compound; space group; case; method; surface energy per unit area [J/m^2]
BaSn₂Zn₂; P4/nmm; (112) facet; DFT (r2SCAN); 0.59